First-principles data

- V₂ZnN (P6₃/mmc, hexagonal): DFT-r2SCAN resistivity from phonons at 300 K (in the basal plane) 36.15 μΩ cm, resistivity from phonons at 300 K (along c) 40.97 μΩ cm, electron-phonon coupling constant λ 0.551, electrons' mean free path at 300 K 3.502 nm
- Nb₂Al₃ (P4/m, tetragonal), at the lattice parameters of Zr₂Al₃: DFT-r2SCAN resistivity from phonons at 300 K (in the basal plane) 53.05 μΩ cm, resistivity from phonons at 300 K (along c) 44.43 μΩ cm, electron-phonon coupling constant λ 0.622, electrons' mean free path at 300 K 3.424 nm
- Zn2PtAg (P4/mmm): DFT-r2SCAN resistivity from phonons at 300 K (in the basal plane) 6.105 μΩ cm, resistivity from phonons at 300 K (along c) 4.070 μΩ cm, electron-phonon coupling constant λ 0.229, electrons' mean free path at 300 K 24.39 nm
- NbRuSi (P4/nmm), on the lattice of NbCoSi: DFT-r2SCAN resistivity from phonons at 300 K (in the basal plane) 18.84 μΩ cm, resistivity from phonons at 300 K (along c) 67.08 μΩ cm, electron-phonon coupling constant λ 0.508, electrons' mean free path at 300 K 4.503 nm